{"formula": "1T-HfSe₂", "case": "Hf 4f core level, reference: hafnium, in space group 194", "xc": "r2SCAN", "EB measured from E_VBM [eV]": 15.70, "core-electron binding energy shift (ΔCEBE) [eV]": 1.50, "core-level shift in the initial-state approximation [eV]": 0.74, "BE shift due to core-hole screening [eV]": 0.77}
{"formula": "ZrP2S6", "sg": "P42/m", "case": "P 2p3/2 core level", "xc": "HSE06", "EB measured from E_VBM [eV]": 130.31}
{"formula": "trigonal Mg₃Nb₆O₁₁", "sg": "P3̄m1", "case": "O 1s core level, reference: IrO2, in space group 136", "xc": "r2SCAN", "EB measured from E_VBM [eV]": 530.71, "core-electron binding energy shift (ΔCEBE) [eV]": 0.71, "core-level shift in the initial-state approximation [eV]": -0.50, "BE shift due to core-hole screening [eV]": 1.21}
{"formula": "Sr3P6O6N8", "sg": "P-3", "case": "Sr 3d5/2 core level", "xc": "HSE06", "EB measured from E_VBM [eV]": 131.15}